Calculated properties

We ran DFT-HSE06 on Al₂Cu₂SeS₃ in C2, No. 5 and found that its magnetic moment is 0.00 μB/atom.
We ran r2SCAN, harmonic on KPt4Ge2 in P42/mnm and found that its root-mean-square displacement of Ge along one axis at 298 K by r2SCAN is 0.0779 Å.
We ran DFT-r2SCAN on Bi₃Pb₃Ca₂ in Pmmm, No. 47 and found that its volume is 30.4 Å³/atom.
We ran r2SCAN+rVV10 on Zn₃MgTe₄ in P4̄3m, No. 215 and found that its volume is 29.4 Å³/atom.
We ran Boltzmann equation in r2SCAN+U, with Hf's mass set to 91.2 on Hf₂CrO₆ in P1̄, No. 2 (temperature: 300, mass of: Hf, mass: 91.2) (remark: without scattering by spins) and found that its lattice thermal conductivity along b at 300 K by the Boltzmann equation in r2SCAN+U, with one element's mass changed is 11.31 W/(m K) and its lattice thermal conductivity along c at 300 K by the Boltzmann equation in r2SCAN+U, with one element's mass changed is 12.43 W/(m K).
We ran r2SCAN+D4 on Bi₄GeSe₄ in P3̄m1, No. 164 (remark: only rough, in a semimetal) and found that its ratio of the second-greatest to the greatest of the three principal plasma energies is 1.
When Zr2Pd3P3 in Pnma is calculated with DFT-r2SCAN, the theoretical band gap is 0.00 eV.
We ran isotropic Eliashberg theory in PBEsol on FeB-type TiSi in Pnma and found that its superconducting temperature by isotropic Eliashberg theory is 0.0 K.